Simulation summary

At the r2SCAN, for the best-conducting or the mean polarisation level, Hf2GeAs3 in #115 (wavelength: 633, thickness: 10) (remark: above a zero of ε1 at 1.65 eV that is too damped to count) shows a lowest plasmon resonance energy (max-conductivity or avg. polarization) of 19.36 eV. At the a fit to the RPA's screening (on r2SCAN's bands) level, MgCdTeSe in #160 shows a range-separation parameter μ of 1.13 Å⁻¹.